Computed values

Within r2SCAN, Ru3TiO8 in Immm is found to have a ρ_calc of 6.28 g/cm³, an energy relative to competing phases of 43 meV atom⁻¹, an E_coh of 5.54 eV atom⁻¹ and a density of states at the Fermi energy of 0.21 per eV per atom.